Simulation summary

Compound, Symmetry, Method, Cell volume per atom [Å^3/atom]
hexagonal Mo3VN4, P63/mmc, MACE-MPA-0 (machine-learned potential), 9.7